Computed values

With PET-MAD-S 1.6 (machine-learned potential), we obtain for Ba3Ge4 [Cmmm] (-1.5% biaxial strain in the (001) plane, other dimensions held) a strain energy per atom of 4.016 meV/atom and a half-trace of the in-plane stress tensor (compression negative) of -1.415 GPa.
With CHGNet 0.3.0 (machine-learned potential), we obtain for 36H-carborundum (biaxially strained by -2.25% in the (0001) plane, cell otherwise fixed) a strain energy per atom of 16.47 meV/atom and a half-trace of the in-plane stress tensor (compression negative) of -11.53 GPa.
Calculations on zircon lutetium vanadate (uniaxially strained by +1% along [110], zero transverse strain) with SevenNet-0 (machine-learned potential) yield a strain energy per atom of 0.710 meV/atom and a uniaxial tensile stress (negative in compression) of 1.721 GPa.
Calculations on Zn$_2$BeSe$_2$Te [P3m1, No. 156] (+1.5% (10$\bar{1}$0) biaxial strain) with PET-OMAD-S+D3(BJ) (machine-learned potential) yield a strain energy per atom of 3.605 meV/atom and a half-trace of the in-plane stress tensor (compression negative) of 1.755 GPa.
Calculations on WAs2 [C2/m] (+2.4% biaxial strain in the (001) plane) with PET-OMAD-S (machine-learned potential) yield a strain energy per atom of 12.93 meV/atom and a half-trace of the in-plane stress tensor (compression negative) of 4.943 GPa.
Calculations on TaAgCu [P4/nmm] (-1.5% uniaxial strain along [100], other dimensions held) with PET-OMat-S (machine-learned potential) yield a strain energy per atom of 2.424 meV/atom and a uniaxial tensile stress (negative in compression) of -3.314 GPa.
With EAM (force field), we obtain for Ti2W5 [Fmmm] (-1.5% biaxial strain in the (001) plane) a strain energy per atom of 11.01 meV/atom and a half-trace of the in-plane stress tensor (compression negative) of -7.404 GPa.
With GGA-PBEsol, we obtain for In$_3$ScS$_6$ [R$\bar{3}$, No. 148] (-1% (10$\bar{1}$0) biaxial strain) a strain energy per atom of 1.610 meV/atom and a half-trace of the in-plane stress tensor (compression negative) of -1.140 GPa.